Computed values

BH₂OC(CF₃)(CHC(CF₃)(O))* on Rh(100) | optB88-vdW//rev-vdW-DF2 (remark: the same calculation in rev-vdW-DF2 missed its lab check on binding energies; a lower, chelated state may have been missed; some starts fell apart, so it may be short-lived) | harmonic free energy of adsorption at 10 Pa (200 °C) -1.23 eV | harmonic free energy of adsorption at 10 Pa (300 °C) -0.93 eV | harmonic free energy of adsorption at 10 Pa (400 °C) -0.64 eV